Simulation summary

transition-state theory on HSE06-D3(BJ)//r2SCAN+rVV10 run on amorphous Ta₂O₅ with 4.7 OH/nm², bis(ethylbenzene)molybdenum adsorbed, 1.27 nm² cell (remark: not checked against measurements; crowded by its periodic images; one patch of a glass that a learned potential made; the slab has a lower form) finished: Arrhenius desorption activation energy of the intact molecule at 250 °C = 1.50 eV, common logarithm of k_des in s⁻¹ for the molecularly adsorbed species leaving intact at 150 °C = 0.5, common logarithm of k_des in s⁻¹ for the molecularly adsorbed species leaving intact at 250 °C = 4.0, common logarithm of k_des in s⁻¹ for the molecularly adsorbed species leaving intact at 350 °C = 6.3, common logarithm of k_des in s⁻¹ for the molecularly adsorbed species leaving intact at 450 °C = 7.9
PBEsol ΔSCF on r2SCAN+rVV10 geometries run on bare, unpassivated (0001) surface of the α polymorph of Al₂O₃, surface O atom (bonded to 3 Al, and to W of the adsorbate; 0.1 Å above the adsorbate-free surface's top heavy atom) beside intact adsorbed W(NtBu)2(NMe2)2, coverage 0.73 per nm² (remark: its lab check passed, but had no case like this) finished: O 1s XPS peak position on a binding-energy scale zeroed at the adsorbate-free surface's vacuum level and calibrated with one measured line = 535.75 eV, O 1s relative binding energy (substrate line set to zero) = 0.29 eV
HSE06-D3(BJ)//r2SCAN+rVV10 with a ωB97M-V cluster correction run on amorphous SiO₂ with a surface OH density of 4.1 nm⁻², etch step (*O)3SiF + ClF3(g) → (*O)2SiF2 + *OClF2 (ClF3 breaking the Si-O back bond), at the Si that starts bonded to F at 1.59, O at 1.60, O at 1.61 and O at 1.63 Å, whose 1.63 Å bond breaks, 1.45 nm² cell (remark: not checked against measurements; one patch of a glass that a learned potential made; one site of one small amorphous model; the reference surface relaxed to a lower form; the surface is metastable, as it has a lower form) finished: reactant adsorption energy (negative if bound) = -0.57 eV, relative energy of the product (separated reactants = 0) = -1.16 eV
scalar-relativistic ωB97M-V run on isolated system of one neutral carbon atom and one neutral iodine atom, lowest electronic state found, classical scattering by the repulsive part of the potential, by centre-of-mass energy (remark: not checked against measurements) finished: σ_MT(E = 100 eV) = 3.09 Å², σ_MT(E = 300 eV) = 1.72 Å², σ_MT(E = 1000 eV) = 0.804 Å², σ_MT(E = 3000 eV) = 0.345 Å²
collision-limit rate theory on ωB97M-V//ωB97X-D3(BJ) run on Br + SiH₄ → HBr + SiH₃ (abstraction, gas phase) (remark: no saddle was found, and the real rate may be far lower) finished: log10 of an upper bound on the fraction of collisions that lead to reaction at 100 °C in the high-pressure limit = -2.2, log10 of an upper bound on the fraction of collisions that lead to reaction at 200 °C in the high-pressure limit = -1.3, log10 of an upper bound on the fraction of collisions that lead to reaction at 300 °C in the high-pressure limit = -0.8, log10 of an upper bound on the fraction of collisions that lead to reaction at 400 °C in the high-pressure limit = -0.5
ωB97M-V//ωB97X-D3(BJ) run on gas-phase dissociative ionization e⁻ + GaHMeCl → GaHMe + Cl⁺ + 2 e⁻ (remark: not checked against measurements) finished: thermodynamic threshold energy at 0 K = 17.63 eV
ωB97M-V//ωB97X-D3(BJ) run on reaction SnCl(OH)₃(g) + e⁻ → SnCl(OH)₂⁻(g) + OH(g) (remark: not checked against measurements) finished: thermodynamic threshold energy at 0 K = 0.22 eV
r²SCAN run on silicon-doped tetragonal-phase HfO₂ (P42/nmc), doping level 6.25% of cation sites, clamped to the polar phase's (111) plane at -1% biaxial strain, in its own lowest orientation, one quasi-random Hf30Si2O64 cell (remark: not checked against measurements; the tetragonal cell is distorted, and is tetragonal only on average) finished: shortest edge length of the pseudo-cubic unit cell = 5.051 Å, second-longest pseudocubic lattice parameter = 5.087 Å, maximum pseudocubic lattice parameter = 5.227 Å
rev-vdW-DF2 run on reaction Co(acac)* + O* → Co(CH3C(O)CHC(CH2)O)* + OH* on Co(0001), acac: acetylacetonate (remark: this method missed its lab check; the barrier may be too low, as DFT didn't follow the whole path) finished: E_act vs. separately adsorbed reactants = 1.04 eV
PBEsol + non-self-consistent spin-orbit coupling on rescaled r2SCAN geometries run on CoSi in P213 (remark: not checked against measurements) finished: bulk ballistic conductance per unit area along [010] at 300 K = 0.0743 ×10¹⁵ S/m²
HSE06 run on polar Pca2₁ phase of ZrO₂ with 6.25 cat.% Ti, stress-free, one quasi-random Zr30Ti2O64 cell, single domain, axis 1 the long one and 3 along the polarization as counted from fluorite (remark: not checked against measurements) finished: piezoelectric stress constant e33 = -1.69 C/m2, piezoelectric stress constant e31 = -2.92 C/m2, piezoelectric stress constant e32 = -2.18 C/m2, piezoelectric stress constant e15 = -0.51 C/m2, piezoelectric stress constant e24 = 0.63 C/m2
optB88-vdW//rev-vdW-DF2 run on loss of one H atom from adsorbed CH₃C(O)₂CHC(CH)O to the Ru(10-11) surface, leaving CH₃C(O)₂CHC(C)O* and H* (remark: the same calculation in rev-vdW-DF2 missed its lab check) finished: barrier height from the adsorbed reactant to the transition state = 0.54 eV